α-cristobalite SiO$_{2}$(101) slab bearing 4.9 single silanols (≡Si-OH) per square nanometer of surface, band of the Si-O stretch of OH bonded to Ga and Si (one mode per cell) at the reacting site before the step Ga-O-H* + HfCl4 → Ga-O-HfCl3* + HCl (earlier: GaMe3 binds at O-H and loses Me as CH4, then H2O replaces the grafted group's Me with OH, releasing CH4 (twice)), slab model with a cell area of 1.6 nm²; r²SCAN+rVV10 (remark: such values missed their lab check in r2SCAN+rVV10); harmonic frequency 817 cm^-1